Computed values

a-InZnO (In:Zn = 1:3), O atom (bonded to 2 In and 2 Zn; 2.88 Å from the defect) at an O vacancy holding one H (charge +1; as H on metal; the missing O was bonded to 2 In and 2 Zn; nearest metals Zn at 1.8 Å, In at 2.2 Å, In at 2.4 Å, Zn at 2.6 Å and Zn at 3.0 Å) by HSE06 on r2SCAN geometries (remark: such values missed their lab check; a learned potential made the glass) => ¹⁷O NMR quadrupolar coupling parameter C_Q 2.51 MHz
underdense amorphous InGaZnO<sub>4</sub> of density 4.75 g/cm³, O atom (bonded to 2 In and 2 Zn; 3.27 Å from the defect) at interstitial H (charge -1; as H on metal; nearest metals In at 1.9 Å, In at 1.9 Å, Ga at 3.2 Å, Ga at 3.2 Å and Zn at 3.3 Å) by LAK on r2SCAN geometries (remark: such values missed their lab check; a learned potential made the glass; usually not the lowest form at this charge; includes a lasting rearrangement of the glass) => ¹⁷O NMR quadrupolar coupling parameter C_Q 3.67 MHz
a-In–Ga–Zn–O with cation ratio In:Ga:Zn = 1:1:4, O atom (bonded to 1 Ga and 3 Zn; 3.91 Å from the defect) at interstitial H (charge +1; as a hydroxyl; nearest metals Zn at 2.3 Å, Zn at 2.5 Å, Zn at 2.5 Å, In at 2.6 Å and Ga at 2.7 Å) by LAK on r2SCAN geometries (remark: such values missed their lab check; a learned potential made the glass) => ¹⁷O NMR quadrupolar coupling parameter C_Q -2.68 MHz
a-InGaO (In:Ga = 1:5), O atom (bonded to 3 Ga; 2.86 Å from the defect) at an O vacancy holding one H (charge +1; as H on metal; the missing O was bonded to 1 In and 3 Ga; nearest metals Ga at 2.0 Å, In at 2.3 Å, Ga at 2.4 Å, Ga at 2.9 Å and In at 3.6 Å) by HSE06 on r2SCAN geometries (remark: such values missed their lab check; a learned potential made the glass) => ¹⁷O NMR quadrupolar coupling parameter C_Q 6.02 MHz
amorphous In-Ga-Zn oxide (In:Ga:Zn = 1:3:2), O atom (bonded to 2 Ga and 1 Zn at 1.88 to 1.98 Å), defect-free, quenched sample 3 by LAK on r2SCAN geometries (remark: such values missed their lab check; a learned potential made the glass) => ¹⁷O NMR quadrupolar coupling parameter C_Q 3.49 MHz
a-In–Ga–Zn–O with cation ratio In:Ga:Zn = 3:1:1, O atom (bonded to 1 In, 1 Ga and 1 Zn at 1.81 to 2.20 Å), pristine structure from quench run 2 by HSE06 on r2SCAN geometries (remark: such values missed their lab check; a learned potential made the glass) => ¹⁷O NMR quadrupolar coupling parameter C_Q -3.69 MHz
a-In–Ga–Zn–O with cation ratio In:Ga:Zn = 3:1:2, O atom (bonded to 2 In and 1 Ga; to 2 In, 1 Ga and 1 Zn without the defect; 2.36 Å from the defect) at an O vacancy (charge 0; the missing O was bonded to 2 In and 1 Ga; nearest metals In at 1.7 Å, In at 1.9 Å, Ga at 2.3 Å, In at 3.3 Å and In at 3.7 Å) by r²SCAN (remark: such values missed their lab check; a learned potential made the glass; it may ionize in a larger cell) => ¹⁷O NMR quadrupolar coupling parameter C_Q -2.66 MHz, electric field gradient asymmetry parameter 0.71
amorphous-phase Ga<sub>2</sub>O<sub>3</sub>, O atom (bonded to 3 Ga; 3.01 Å from the defect) (the lower in coupling of 2 such) at an O vacancy holding two H (charge 0; as two H on metals; the missing O was bonded to 3 Ga; nearest metals Ga at 1.8 Å, Ga at 1.8 Å, Ga at 2.5 Å, Ga at 3.1 Å and Ga at 3.5 Å) by LAK on r2SCAN geometries (remark: such values missed their lab check; a learned potential made the glass) => ¹⁷O NMR quadrupolar coupling parameter C_Q 5.15 MHz
a-In–Ga–Zn–O with cation ratio In:Ga:Zn = 1:1:2, O atom (bonded to 1 Ga and 3 Zn at 1.83 to 2.00 Å), pristine structure from quench run 3 by LAK on r2SCAN geometries (remark: such values missed their lab check; a learned potential made the glass) => ¹⁷O NMR quadrupolar coupling parameter C_Q 3.15 MHz
a-In–Ga–Zn–O with cation ratio In:Ga:Zn = 2:2:1, O atom (bonded to 1 Ga and 2 Zn at 1.82 to 1.94 Å), pristine structure from quench run 8 by r2SCAN with semicore states (remark: such values missed their lab check; a learned potential made the glass) => ¹⁷O NMR quadrupolar coupling parameter C_Q 4.65 MHz
a-In–Ga–Zn–O with cation ratio In:Ga:Zn = 2:1:1, O atom (bonded to 1 In, 1 Ga and 2 Zn at 1.88 to 2.37 Å), pristine structure from quench run 6 by r2SCAN with semicore states (remark: such values missed their lab check; a learned potential made the glass) => ¹⁷O NMR quadrupolar coupling parameter C_Q 2.72 MHz
a-GaZnO (Ga:Zn = 1:5), O atom (bonded to 1 Ga and 2 Zn; 3.39 Å from the defect) at an O vacancy (charge 0; the missing O was bonded to 2 Ga and 1 Zn; nearest metals Ga at 1.4 Å, Ga at 1.6 Å, Zn at 1.7 Å, Zn at 3.3 Å and Zn at 3.4 Å) by LAK on r2SCAN geometries (remark: such values missed their lab check; a learned potential made the glass) => ¹⁷O NMR quadrupolar coupling parameter C_Q 3.12 MHz
a-In–Ga–Zn–O with cation ratio In:Ga:Zn = 5:1:3, O atom (of a hydroxyl; neighbours Zn at 1.96 Å (which has 4 O), In at 2.10 Å (5 O); H at 0.975 Å; 0.97 Å from the defect) at interstitial H (charge -1; as a hydroxyl; nearest metals Zn at 2.4 Å, Zn at 2.5 Å, In at 2.5 Å, In at 2.9 Å and In at 3.3 Å) by r²SCAN (remark: such values missed their lab check; a learned potential made the glass; it may ionize in a larger cell; metals trap two of the electrons, and in HSE06 such forms are almost never as stable as charge +1; includes a lasting rearrangement of the glass) => ¹⁷O NMR quadrupolar coupling parameter C_Q -6.47 MHz, electric field gradient asymmetry parameter 0.56
amorphous-phase In<sub>2</sub>O<sub>3</sub>, O atom (bonded to 3 In; 2.41 Å from the defect) at an O vacancy (charge +2; the missing O was bonded to 4 In; nearest metals In at 2.1 Å, In at 2.2 Å, In at 2.3 Å, In at 2.7 Å and In at 3.5 Å) by LAK on r2SCAN geometries (remark: such values missed their lab check; a learned potential made the glass; the structure isn't a minimum in HSE06; includes a lasting rearrangement of the glass) => ¹⁷O NMR quadrupolar coupling parameter C_Q 4.79 MHz
a-In–Ga–Zn–O with cation ratio In:Ga:Zn = 4:2:3, O atom (bonded to 3 In and 1 Ga at 1.86 to 2.40 Å), pristine structure from quench run 2 by r²SCAN (remark: such values missed their lab check; a learned potential made the glass) => ¹⁷O NMR quadrupolar coupling parameter C_Q 2.78 MHz, electric field gradient asymmetry parameter 0.88
a-InZnO (In:Zn = 1:5), O atom (bonded to 1 In and 3 Zn; 3.26 Å from the defect) at an O vacancy (charge 0; the missing O was bonded to 1 In and 4 Zn; nearest metals Zn at 1.7 Å, Zn at 1.7 Å, In at 2.3 Å, Zn at 2.3 Å and Zn at 2.4 Å) by r²SCAN (remark: such values missed their lab check; a learned potential made the glass; it may ionize in a larger cell) => ¹⁷O NMR quadrupolar coupling parameter C_Q 2.23 MHz, electric field gradient asymmetry parameter 0.49
a-In–Ga–Zn–O with cation ratio In:Ga:Zn = 2:3:1, O atom (bonded to 1 In and 2 Ga; 3.18 Å from the defect) at an O vacancy (charge +2; the missing O was bonded to 2 In, 1 Ga and 1 Zn; nearest metals Ga at 1.7 Å, Zn at 2.1 Å, In at 2.4 Å, In at 2.5 Å and In at 3.5 Å) by HSE06 on r2SCAN geometries (remark: such values missed their lab check; a learned potential made the glass; includes a lasting rearrangement of the glass) => ¹⁷O NMR quadrupolar coupling parameter C_Q 4.48 MHz
a-In–Ga–Zn–O with cation ratio In:Ga:Zn = 1:3:6, O atom (bonded to 2 Ga and 2 Zn; 2.68 Å from the defect) at an O vacancy holding two H (charge +2; as one H on metal and a hydroxyl; the missing O was bonded to 1 In, 1 Ga and 2 Zn; nearest metals Ga at 1.9 Å, Zn at 2.0 Å, Zn at 2.2 Å, In at 3.1 Å and Ga at 3.5 Å) by LAK on r2SCAN geometries (remark: such values missed their lab check; a learned potential made the glass) => ¹⁷O NMR quadrupolar coupling parameter C_Q -2.93 MHz
a-In–Ga–Zn–O with cation ratio In:Ga:Zn = 10:1:1, O atom (bonded to 3 In; 3.41 Å from the defect) at an O vacancy (charge +2; the missing O was bonded to 4 In; nearest metals In at 2.1 Å, In at 2.4 Å, In at 2.6 Å, In at 2.6 Å and Zn at 3.4 Å) by HSE06 on r2SCAN geometries (remark: such values missed their lab check; a learned potential made the glass) => ¹⁷O NMR quadrupolar coupling parameter C_Q 7.15 MHz
a-In–Ga–Zn–O with cation ratio In:Ga:Zn = 1:2:1, O atom (bonded to 1 In, 2 Ga and 1 Zn; 2.86 Å from the defect) at an O vacancy holding one H (charge +1; as H on metal; the missing O was bonded to 1 In and 2 Ga; nearest metals Ga at 1.9 Å, In at 2.0 Å, Ga at 2.9 Å, In at 3.1 Å and Zn at 3.3 Å) by HSE06 on r2SCAN geometries (remark: such values missed their lab check; a learned potential made the glass; includes a lasting rearrangement of the glass) => ¹⁷O NMR quadrupolar coupling parameter C_Q 2.46 MHz
a-GaZnO (Ga:Zn = 1:2), O atom (bonded to 1 Ga and 2 Zn; 3.75 Å from the defect) at interstitial H (charge +1; as a hydroxyl; nearest metals Ga at 2.4 Å, Zn at 2.5 Å, Zn at 2.6 Å, Ga at 2.8 Å and Zn at 3.1 Å) by LAK on r2SCAN geometries (remark: such values missed their lab check; a learned potential made the glass; the sign means little, as η is near 1) => ¹⁷O NMR quadrupolar coupling parameter C_Q -4.67 MHz
a-InZnO (In:Zn = 2:1), O atom (bonded to 3 In at 2.07 to 2.15 Å), pristine structure from quench run 1 by r²SCAN (remark: such values missed their lab check; a learned potential made the glass) => ¹⁷O NMR quadrupolar coupling parameter C_Q 2.73 MHz, electric field gradient asymmetry parameter 0.68
amorphous In-Zn oxide (In:Zn = 1:1), O atom (bonded to 2 In and 1 Zn; to 2 In and 2 Zn without the defect; 2.67 Å from the defect) at an O vacancy holding one H (charge +1; as H on metal; the missing O was bonded to 1 In and 3 Zn; nearest metals Zn at 1.9 Å, In at 1.9 Å, Zn at 2.1 Å, Zn at 2.6 Å and Zn at 3.3 Å) by r²SCAN (remark: such values missed their lab check; a learned potential made the glass) => ¹⁷O NMR quadrupolar coupling parameter C_Q 4.12 MHz, electric field gradient asymmetry parameter 0.34
a-GaZnO (Ga:Zn = 2:1), O atom (bonded to 3 Ga at 1.81 to 1.90 Å), pristine structure from quench run 1 by HSE06 on r2SCAN geometries (remark: such values missed their lab check; a learned potential made the glass) => ¹⁷O NMR quadrupolar coupling parameter C_Q 6.17 MHz
a-InGaO (In:Ga = 1:1), O atom (bonded to 2 In and 2 Ga at 1.83 to 2.47 Å), pristine structure from quench run 1 by LAK on r2SCAN geometries (remark: such values missed their lab check; a learned potential made the glass) => ¹⁷O NMR quadrupolar coupling parameter C_Q 3.74 MHz
amorphous Ga-Zn oxide (Ga:Zn = 1:1), O atom (bonded to 1 Ga and 3 Zn at 1.95 to 2.15 Å), defect-free, quenched sample 1 by r²SCAN (remark: such values missed their lab check; a learned potential made the glass) => ¹⁷O NMR quadrupolar coupling parameter C_Q -1.92 MHz, electric field gradient asymmetry parameter 0.82
amorphous In-Ga-Zn oxide (In:Ga:Zn = 5:1:6), O atom (bonded to 2 In and 2 Zn at 1.97 to 2.18 Å), defect-free, quenched sample 2 by HSE06 on r2SCAN geometries (remark: such values missed their lab check; a learned potential made the glass) => ¹⁷O NMR quadrupolar coupling parameter C_Q -1.65 MHz
a-InGaO (In:Ga = 3:1), O atom (bonded to 4 In at 2.18 to 2.31 Å) (the lower in coupling of 2 such), pristine structure from quench run 2 by HSE06 on r2SCAN geometries (remark: such values missed their lab check; a learned potential made the glass) => ¹⁷O NMR quadrupolar coupling parameter C_Q -2.74 MHz